Computed values

formula	space group	case	theory	remark	result
beta-Si3N4	P63/m, no. 176	P_Si-Hf_Si complex, charge -3, atom: N with 2 Si at 1.72 to 1.77 Å, 1 P at 1.83 Å and 1 Hf at 2.37 Å, 1.8 Å from the defect	PBEsol ΔSCF on r²SCAN geometries	such values missed their lab check	N 1s BE shift referenced to the same crystallographic site in the pristine host -1.02 eV; ΔEB(N 1s) relative to the perfect-crystal N site average -0.92 eV
underdense amorphous InGaZnO4 of density 5.53 g/cm³	-	O atom (neighbours In at 2.15 Å (which has 5 O), In at 2.21 Å (5 O), In at 2.28 Å (5 O), In at 2.28 Å (5 O)), no defects, quench #8, broadening = 1 eV, energy calibrated to expt. ZnO peak	r²SCAN with half a core hole	not checked against measurements; a learned potential made the glass	O K-edge absorption cross section at the 1st of 4 peaks 0.96 Mb; O K-edge XAS peak cross-section (peak 2 of 4) 0.99 Mb; σ_peak (O K-edge XAS, peak 3 of 4) 0.99 Mb; O K-edge NEXAFS peak height (absolute cross section, 4th of 4 peaks) 0.55 Mb
Pt(MeCp)Me3 adsorbed on Ru(0001), with a quarter layer of O in hcp hollows (2×2)	-	coverage 0.99 per nm², intact	r²SCAN+rVV10	not checked against measurements; partly dissociated, with a bond stretched by over 18%	adsorption energy, defined as E(adsorbate/surface) − E(surface) − E(free adsorbate) -1.59 eV
O vacancy near the interface of SiO2 on a Si0.75Ge0.25(110) layer strained to the Si lattice	-	within a-SiO2, 2.4 Å beyond interface 1, first shell of 2 Si	r2SCAN	one site in one model; shallow levels aren't counted	q (E_VBM ≤ EF ≤ E_CBM, Si0.75Ge0.25) 0.00 e
La-substituted Pbca ZrO2 (antipolar orthorhombic), La/(all cations) = 6.25%, compensating O vacancy site fraction = 1.56%	-	εxx = εyy = +1% referred to the polar phase's (111) plane, this phase's own lowest-energy orientation, one SQS realization, Zr30La2O63	r²SCAN+rVV10	not checked against measurements	energy referenced to the polar Pca21 film -6.5 meV per formula unit
diamond cubic Si	Fd-3m	Bi on Si's site next to Te on Si's site, charge 0, spin 1/2, about C3v symmetry, nucleus: Si with 4 Si at 2.36 Å, 4.48 Å from the atom with the most spin, mean of 3 alike, the higher in isotropic coupling's size of 2 such	HSE06	probably depends on the cell's size; the isotropic part lacks core polarization	isotropic part of the ²⁹Si hyperfine tensor -21.3 MHz; anisotropic ²⁹Si hyperfine constant b (A∥ = a + 2b) 0.14 MHz
solution-phase oxidation by HO2⁻ of the Si–Ge linkage in SiF3–Ge(GeH3)3 (a cluster mimicking SiGe, with water as solvent)	-	1 M etchant, +3 explicit H2O, multi-step oxidation	LC-ωPBE-D3(BJ)/SMD//B3LYP-D4	this method missed its lab check; no saddle was found, so a constrained structure stands in for it	activation free energy from the separated reactants to the first transition state (Si–O bond formation) at 25 °C 28.0 kJ mol⁻¹
hydroxylated monoclinic ZrO2(001), with 7.5 bridging OH per nm²	-	C atom (in C5H7O2; bonded to H and 2 C) of reacted acetylacetone (enol) (split into C5H7O2 (on Zr) and H (on O)), coverage 0.93 per nm²	r²SCAN on r²SCAN+rVV10 geometries	other products may be lower	ground-state QTAIM charge of C 0.13 e; Bader atomic charge q(C) in the core-hole final state, hole charge counted -1.25 e; Bader electrons gained by the adsorbate upon core-hole creation (overestimates the charge transfer) 0.13
rutile SnO2	-	Cu_Sn, total magnetic moment 2 μB for q = -1 and 1 μB for q = -2	r2SCAN	one charge would lose its carrier to a band	configuration-coordinate difference ΔQ between the q = -1 and q = -2 equilibrium geometries 1.34 amu^½ Å; maximum displacement of any atom between the q = -1 and q = -2 geometries 0.12 Å
N adsorbed on Mo(100)	-	most favorable site of the most weakly adsorbed atom at a surface coverage of 5.0 N atoms per nm² (4 per supercell), the rest left on the surface	rev-vdW-DF2	-	vibrational wavenumber of N in the frozen host (lowest of its three modes) 241 cm-1; ν_mid(N) (middle of 3 modes, fixed host) 390 cm-1; highest of the three vibrational frequencies of N (host atoms fixed) 500 cm-1
WSe2, 6 layers, stacking sequence AbA/BcB/CaC/AbA/CaC/BcB	-	bottom-up stacking notation, uppercase anions	r²SCAN+rVV10	not checked against measurements	site-averaged electrostatic potential difference φ_2 − φ_1 (layers indexed bottom to top) -40.3 mV; interlayer electron transfer from layer 1 up to layer 2 1.35 ×10¹² cm⁻²; site-averaged electrostatic potential difference φ_3 − φ_2 (layers indexed bottom to top) -48.9 mV; interlayer electron transfer from layer 2 up to layer 3 1.45 ×10¹² cm⁻²; site-averaged electrostatic potential difference φ_4 − φ_3 (layers indexed bottom to top) -47.8 mV; interlayer electron transfer from layer 3 up to layer 4 1.47 ×10¹² cm⁻²
HCOOH(ads) → HCOO(ads) + H(ads) on Rh(211) at a CH2CHCH2 precoverage of 2.8 nm⁻²	-	supercell area of 1.07 nm²	RPBE//rev-vdW-DF2	the reactant is unbound in this method, so this means little	activation energy (Ea) relative to the adsorbed reactant state 0.32 eV
Re	P63/mmc	free-standing 0.67 nm thick (0001) film, 3 atomic layers, 300 K, current along [11-20], by projection on atomic spheres	r2SCAN	-	relative contribution of atomic layer 1 from the top to the ballistic conductance 38.6 %; relative contribution of atomic layer 2 from the top to the ballistic conductance 22.8 %
amorphous oxide with a metal composition of In:Ga:Zn = 1:1:4	-	O atom (bonded to 1 Ga and 2 Zn; 3.04 Å from the defect) at an O vacancy holding one H (charge -1; as H on metal; the missing O was bonded to 1 In and 2 Zn; nearest metals Zn at 1.6 Å, Zn at 1.8 Å, In at 1.8 Å, Zn at 2.8 Å and In at 2.9 Å)	r2SCAN	not checked against measurements; a learned potential made the glass; metals trap two of the electrons, and in HSE06 such forms are almost never as stable as charge +1; without the cell's charged background, about 0.2 eV higher per unit of positive charge; with the core hole its sign may differ	initial-state O 1s binding energy relative to the average for oxygen in the defect-free film -0.42 eV; initial-state ΔBE(O 1s) vs. the same atom without the defect 0.06 eV
bare Ir(111)	-	N atom (in C8H24N4Ta; bonded to 2 C and Ta, and to Ir of the surface; one of 2 alike) of the adsorbed product of the step Ta(NMe2)5 → Ta(NMe2)4* + NMe2*, coverage 0.98 per nm²	RPBE ΔSCF on r²SCAN+rVV10 geometries	not checked against measurements; the product may have lower forms	core-level N 1s binding-energy shift (relative to N bonded to 2 C and Ta in gaseous Ta(NMe2)5, a mean over 5 such atoms, after adding the adsorbate-free surface's work function) 0.81 eV
N2H4 adsorbate on a substrate-free WS2 monolayer	-	coverage 0.72 × 10¹⁴ cm⁻², molecular state	rev-vdW-DF2//r²SCAN+rVV10	not checked against measurements	adsorption energy, defined as E(adsorbate/surface) − E(surface) − E(free adsorbate) -0.25 eV